When ScNbO$_4$ (I4$_1$/a) is calculated with PET-OMAD-S (machine-learned potential) (remark: without LO-TO splitting), the top optical phonon is 766 cm⁻¹.
We ran PBEsol on Mg$_4$IrAgSn$_2$ (P$\bar{6}$m2) (remark: without LO-TO splitting) and found that its top optical phonon is 298 cm⁻¹.
We ran HSE06+D3(BJ) on AuF$_2$ (Cmce) (under uniaxial strain of +1% in the [001] direction) (remark: without LO-TO splitting) and found that its top optical phonon is 512 cm⁻¹.
We ran MACE-MPA-0 (machine-learned potential) on KBaSrO$_6$I (R3) (remark: without LO-TO splitting) and found that its top optical phonon is 636 cm⁻¹.
When YAu2Al (Fm-3m) (on the lattice of YAu2In) is calculated with PBEsol (remark: without LO-TO splitting), the top optical phonon is 169 cm⁻¹.
When Zr$_3$W$_2$AlC$_2$ (P3m1) is calculated with SevenNet-0 (machine-learned potential) (remark: without LO-TO splitting), the top optical phonon is 657 cm⁻¹.
We ran SOGGA on TiTaNbAl (F$\bar{4}$3m) (remark: without LO-TO splitting) and found that its top optical phonon is 315 cm⁻¹.
When CsSr$_2$F$_5$ (I4/mmm) is calculated with r2SCAN (remark: without LO-TO splitting), the top optical phonon is 363 cm⁻¹.